DFT results

r²SCAN+rVV10 predicts that MgSb4Se7 (space group P-3m1) has a calculated VBM–CBM gap of 0.34 eV.
DFT-r2SCAN predicts that Pd6Ge2Sb (space group P-62m) has a calculated VBM–CBM gap of 0.00 eV.
DFT-HSE06 gives francium protactinium selenide (Fr3PaSe4) (space group Cmmm) a calculated VBM–CBM gap of 2.02 eV.
DFT-r2SCAN predicts that the La-V-Al compound LaV2Al20 (space group Fd-3m) has a calculated VBM–CBM gap of 0.00 eV.
DFT-HSE06 predicts that ZrPN3 (space group C2/c) has a calculated VBM–CBM gap of 3.17 eV.
DFT-r2SCAN gives Ca2Au3ZnSi4 (space group P-4m2) a calculated VBM–CBM gap of 0.00 eV.
r²SCAN+rVV10 gives rubidium plutonium tin telluride (Rb2PuSnTe4) (space group P2/m) a calculated VBM–CBM gap of 0.00 eV.
DFT-HSE06 gives CsRb2NpCl8 (space group P2/m) a calculated VBM–CBM gap of 0.15 eV.
DFT-HSE06 predicts that Rb2UBr2Cl4 (space group C2/m) has a calculated VBM–CBM gap of 3.17 eV.
DFT-HSE06 gives strontium manganese titanium oxide (Sr4MnTi3O12) (space group Im-3m) a calculated VBM–CBM gap of 3.04 eV.
DFT-HSE06 gives K2NpO2Cl4 (space group C2/m) a calculated VBM–CBM gap of 3.24 eV.
DFT-HSE06 gives Rb8O3Cl2 (space group C2/m) a calculated VBM–CBM gap of 1.92 eV.
DFT-r2SCAN gives the La-Rh-Ag compound LaRhAg2 (space group I4/mmm) a calculated VBM–CBM gap of 0.00 eV.
DFT-HSE06 predicts that NaTiVS3 (space group Cmcm) has a calculated VBM–CBM gap of 0.30 eV.
r²SCAN+U gives manganese titanium vanadium oxide (MnTiV4O12) (space group C2) a calculated VBM–CBM gap of 1.28 eV.
r²SCAN+rVV10 predicts that Sr3In2Bi3 (space group Cmcm) has a calculated VBM–CBM gap of 0.00 eV.
DFT-HSE06 predicts that silver cobalt fluoride (AgCoF6) (space group P-1) has a calculated VBM–CBM gap of 2.23 eV.
DFT-HSE06 predicts that rubidium potassium manganese sulfide (RbKMnS3) (space group P-1) has a calculated VBM–CBM gap of 1.16 eV.
DFT-HSE06 gives calcium lanthanum thorium nitride (CaLa2ThN4) (space group I4/mmm) a calculated VBM–CBM gap of 1.12 eV.
GW (G0W0@r²SCAN) predicts that Sr3TiO5 (space group I4/mcm) has a calculated VBM–CBM gap of 5.49 eV.
GW (G0W0@r²SCAN) gives GeO (space group Pbcm) a calculated VBM–CBM gap of 3.58 eV.
DFT-r2SCAN gives molybdenum iridium germanide (MoIr2Ge3) (space group Pmc2_1) a calculated VBM–CBM gap of 0.00 eV.
DFT-HSE06 gives rubidium copper plutonium chloride (Rb3Cu2PuCl9) (space group C2/m) a calculated VBM–CBM gap of 0.00 eV.
DFT-HSE06 predicts that scandium titanium niobium nitride (Sc3Ti2NbN6) (space group C2/m) has a calculated VBM–CBM gap of 0.00 eV.